DFT results

According to r²SCAN with semicore states, an O atom (bonded to 2 In and 1 Zn at 1.88 to 2.13 Å) in reduced-density amorphous InGaZnO$_4$ (ρ = 5.53 g cm⁻³) (defect-free, quenched sample 8) (remark: such values missed their lab check; a learned potential made the glass) has a C_Q(¹⁷O) of 5.15 MHz.